Q: What does PBEsol on r²SCAN+rVV10 geometries give for a substrate-free ZrO<sub>2</sub> film with a thickness of 6 cation layers, cut parallel to the (100) plane of the polar Pca21 crystal (polar axis c, bare 1×2 supercell (51 Å²), 1 La_Zr and 1 F_O in the outermost cation layer) (remark: not checked against measurements; the doped film is only metastable)?
A: The solution energy of La taking up hexagonal La<sub>2</sub>O<sub>3</sub> and HF and giving off monoclinic ZrO<sub>2</sub> and H<sub>2</sub>O is -2.235 eV per La and the change in vacuum-level offset upon doping (face nearer the dopants minus far face) is -0.75 eV.

Q: What does r²SCAN give for a Mn dopant on a Ga site paired with a Li dopant on a Ga site in wurtzite GaN (charge 0, Cs symmetry, local vibrational mode: the 2nd highest of 7, mostly of atoms other than the defect's Li) (remark: may lie within the host's longitudinal optical band)?
A: The fraction of the mode's kinetic energy on an N atom 1.99 Å from the defect's Li (larger fraction of 2 such atoms) is 0.38, the proportion of the vibrational mode's kinetic energy carried by an N neighbour 1.99 Å away from the Li of the defect (lesser share of 2 such neighbours) is 0.20, the mode kinetic energy fraction on N at 2.00 Å from the defect's Li is 0.04, the mode KE fraction on one nearby N is 0.04 and the mode kinetic energy fraction on N at 2.21 Å from the defect's Li is 0.02.

Q: What does r²SCAN give for a B dopant on a Ge site in alpha-quartz GeO<sub>2</sub> (net magnetization 2 μB (q = +1), 1 μB (q = 0), metastable geometry for q = +1) (remark: the same atoms are lower as another defect; one charge would lose its carrier to a band; depends on the cell's size; such values missed their lab check)?
A: The ħΩ (charge +1, +1/0 configuration coordinate) is 17 meV, the Franck–Condon shift d<sub>FC</sub> in charge state 0, from the geometry of charge state +1 is 0.40 eV, the HR factor, q = 0, starting at the q = +1 geometry is 7.3, the ħΩ (charge 0, +1/0 configuration coordinate) is 27 meV and the 0 K emission peak width (FWHM) for capture of a CBM electron by the +1 charge state is 0.41 eV.

Q: What does r²SCAN give for a Ga atom (bonded to 4 O; 2.54 Å from the defect) at an O vacancy (charge +2; the missing O was bonded to 1 In, 1 Ga and 2 Zn; nearest metals Ga at 2.5 Å, In at 2.6 Å, Zn at 2.6 Å, Zn at 3.4 Å and Ga at 3.5 Å) in amorphous In-Ga-Zn oxide (In:Ga:Zn = 1:2:1) (remark: not checked against measurements; a learned potential made the glass; without the cell's charged background, about 0.2 eV higher per unit of positive charge; with the core hole its sign may differ)?
A: The Ga 1s BE shift (initial state only) vs. mean Ga BE of the defect-free film is 0.57 eV and the change in the atom's initial-state Ga 1s binding energy on introducing the defect is 0.66 eV.